[PBEsol] ordered InP0.4As0.2Sb0.4 in No. 119: bulk modulus K = 53 GPa
[r2SCAN] Pd3Sc4 in No. 166: bulk modulus K = 96 GPa